Calculated properties

When LaOSbZn [P4/nmm] is calculated with derived from G0W0 from r2SCAN, the theoretical mismatch between the G0W0 gap and 1.7 eV is 0.91 eV.

When AgLaOTe [P4/nmm] (start: r²SCAN) is calculated with derived from G0W0 from r2SCAN, the theoretical mismatch between the G0W0 gap and 1.7 eV is 0.91 eV.

We ran derived from G0W0 from r2SCAN on Ag₂HNaS₂ [P3m1] (start: r²SCAN) and found that its theoretical mismatch between the G0W0 gap and 1.7 eV is 0.23 eV.

We ran derived from G0W0 from r2SCAN on CdGaInTe₄ [I4̄] (start: r²SCAN) and found that its theoretical mismatch between the G0W0 gap and 1.7 eV is 0.14 eV.